| formula | symmetry | system | lab value | method | remark | result |
|---|---|---|---|---|---|---|
| SnCdTe2 | R-3m | (11-20) surface, 4.4 Å film | - | PBEsol | - | electron affinity 4.14 eV |
| InScAlN3 | P3m1 | neutral Al-on-In antisite, 24-atom cell | - | r²SCAN | - | average displacement of first-nearest-neighbor atoms away from the defect site -0.120 angstrom; maximum atomic displacement in the host lattice 0.123 angstrom |
| Zr<sub>2</sub>CO(110) surface | P4/mmm, No. 123 | 4.6 Å thick film | - | r²SCAN | doubtful: it includes the strain energy of another functional's geometry | surface energy 1.45 J/m² |
| GaInSe<sub>2</sub> | P3m1, No. 156 | free-standing 2D crystal, 3-layer | - | LDA | - | energy of cleavage 0.16 J/m² |
| AlInSc<sub>3</sub>N<sub>5</sub> | R3m, No. 160 | Hg incorporated on the Al sublattice, 1 of 4 replaced | - | revPBE | doubtful: it includes the strain energy of another functional's geometry | substitution energy 5.69 eV |
| Cs2NaAlH6 | Fm-3m | - | - | HSE06@PBE | - | calculated band gap E<sub>g</sub> 3.26 eV |
| rock-salt InP(110) surface | Fm-3m, No. 225 | 9.7 Å thick film | InP (F-43m): surface energy = 0.86 J/m² (single crystal, (110) face, indentation bend fracture) | rev-vdW-DF2 | doubtful: it includes the strain energy of another functional's geometry | surface energy 0.81 J/m² |
| GaInAsSb | R3m, No. 160 | - | - | PET-MAD-S 1.6 (machine-learned potential) | - | volume 28.6 Å³ per atom |